compound & space group & functional & remark & net magnetic moment μ [Bohr magnetons per atom] \\
\hline
LuRbTe₃Zn & Cmcm, no. 63 & r2SCAN+rVV10 & - & 0.00 \\
Ca₂CuNi & Fm3̄m, no. 225 & r²SCAN & - & 0.00 \\
Li3BaInO4 & P42/m & r²SCAN & - & 0.00 \\
Al₂AuIr₄Zr & P4/mmm, no. 123 & r²SCAN & - & 0.00 \\
BaCaS₂Se₂Si & Pnma, no. 62 & r²SCAN & - & 0.00 \\
Na₂P₅Th₄ & P3̄m1, no. 164 & r2SCAN+rVV10 & - & 0.00 \\
BaH₃Na & R3̄c, no. 167 & r²SCAN & - & 0.00 \\
V12B16H & Cmm2 & r²SCAN & - & 0.00 \\
Rb2Sn2O3 & R-3m & vdW-DF-cx & - & 0.00 \\
olivine GeLiO₄Sc & - & r²SCAN & - & 0.00 \\
1T-Sc2CCl2 & P-3m1 & r²SCAN & - & 0.00 \\
BaBe3O4 & P6322 & r²SCAN & - & 0.00 \\
InScSn & I4₁/amd, no. 141 & GGA-PBE & - & 0.00 \\
AlO₃Sb & R3̄, no. 148 & HSE06+D3 & - & 0.00 \\
MoPt2-type Pt₂W & - & r²SCAN & - & 0.00 \\
Sr2Mn2O5 & Pbam & r2SCANh & - & 0.00 \\
BiPdSr & Pnma, no. 62 & r2SCAN+rVV10 & - & 0.00 \\
ZrAl3-type Pd3Tl & I4/mmm & r²SCAN & - & 0.00 \\
LaLuBr2F4 & R3m & r2SCAN+D3 & - & 0.00 \\
Ba₂IO₃Sc & P4/nmm, no. 129 & HSE06+D3 & - & 0.00 \\
GdPb₂Pt₇ & I4/mmm, no. 139 & r²SCAN & the magnetic order is undecided & 0.00 \\
Cu₅Se₃Tl & P4₂/mnm, no. 136 & r²SCAN & - & 0.00 \\
Al₆Zr & Cmmm, no. 65 & GGA-PBEsol & - & 0.00 \\
rock-salt TeY & Fm3̄m, no. 225 & r2SCAN+rVV10 & - & 0.00 \\